First-principles data

formula & symmetry & case & method & remark & result \\
\hline
CoPt$_2$Cu$_2$ & R3m & (11$\bar{2}$0)-oriented surface, 4.0 Å thick layer & MACE-MPA-0 (machine-learned potential) & - & specific surface energy 1.86 J/m^2 \\
Ga$_{19}$Sn$_2$P$_{15}$Sb$_6$ & Cm & dopants close together & SevenNet-l3i5+D3(BJ) (machine-learned potential) & - & pair interaction energy (negative = attractive) 0.118 eV \\
ScTiPd$_2$ & P4/mmm & - & HISS & - & density of electronic states g(E) within roughly 0.4 eV on either side of the Fermi level 0.621 states/eV per atom \\
Co$_5$Ga$_3$Sn$_2$ & P2$_1$/m & $\mathrm{V_{Sn}}^{0}$ center (8-fold site), 40-atom simulation cell, with respect to the elemental phases & PBEsol & doubtful: it relaxed to a cell whose proportions differ from the given one's by over 8% & formation energy 3.16 eV \\
Pt5PdGe2Si & Amm2 & (010) surface, 22.8 Å film & LDA & - & density of electronic states g(E) within roughly 0.2 eV on either side of the Fermi level 0.263 states/eV per atom \\
ordered Cd$_{0.2}$Hg$_{0.8}$Te & I$\bar{4}$ & $\mathrm{As_{Te}}$ center (next to 4 Hg), 1 in every 15 substituted & HSE06 & - & substitutional energy 1.29 eV \\
BeHg$_5$Te$_6$ & Cm & - & HSE06 & - & computed min. direct gap 0.453 eV \\
β-Y2Si2O7 & C2/m & Cr substituting for Si, 25% Cr & HSE06 & - & computed widest gap in the density of states around E$_F$ 4.059 eV; computed highest occupied to lowest unoccupied eigenvalue gap 4.059 eV; total magnetic moment per cell 2 Bohr magnetons; highest spin magnetic moment among all atomic sites 1.616 Bohr magnetons \\
La$_2$NSeF & C2/m & (1 1 0)-oriented surface, 7.6 Å thick layer & PBEsol & doubtful: the cells may differ in a second way, such as a distortion that only some of them made, so their differences needn't come from the stated change & computed bandgap 1.81 eV \\
Pb$_7$SSe$_2$Te$_4$ & P1 & $\mathrm{As_{Te}}$ center (site 4 of 4), 1 in every 8 substituted & HSE06 & - & computed widest gap in the density of states around E$_F$ 0.567 eV; computed highest occupied to lowest unoccupied eigenvalue gap 0.000 eV \\
Ta4Te3S5 & Pm & - & rev-vdW-DF2 & - & average distance between S and its 3 nearest neighbours 2.467 Å; average distance between Te and its 3 nearest neighbours 2.820 Å \\
Hf$_4$ON$_4$ & I4/m & - & MACE-MPA-0 (machine-learned potential) & - & formation energy from the elements -2.05 eV/atom \\
Co$_4$Ni$_3$ & Immm & (1 0 0)-oriented surface, 6.1 Å thick layer & vdW-DF-cx & - & density of electronic states g(E) within roughly 0.2 eV on either side of the Fermi level 1.181 states/eV per atom; spin polarization ratio near the Fermi energy -69.08 %; highest spin magnetic moment among all atomic sites 1.865 Bohr magnetons \\
MgLaRh$_4$ & F$\bar{4}$3m & $\mathrm{Mg_{La}}^{0}$ center, calculated in a cell of 24 atoms & HSE06 & - & density of electronic states g(E) within roughly 0.4 eV on either side of the Fermi level 0.583 states/eV per atom \\
CaC$_4$O$_4$ & I4$_1$/amd & $\mathrm{V_{C}}^{0}$ center (3-fold site), 36-atom simulation cell, with respect to the elemental phases & vdW-DF & doubtful: it includes the strain energy of another functional's geometry & formation energy 0.86 eV \\
TiV$_2$Se$_6$ & - & $\mathrm{Vac_{V}}^{0}$ center in a sheet, calculated in a cell of 27 atoms & WC & - & E$_{vac}$ − E$_F$ 5.56 eV \\